When CsRbH2Te2 [Pm, monoclinic] is calculated with r2SCAN (remark: without LO-TO splitting), the top zone-centre optical mode is 2072 cm^-1.
We ran PET-OMAD-S (machine-learned potential) on Ti4TaV3Mn2 [Amm2, orthorhombic] (uniaxial strain ∥ [100]: +3%) (remark: without LO-TO splitting) and found that its top zone-centre optical mode is 297 cm^-1.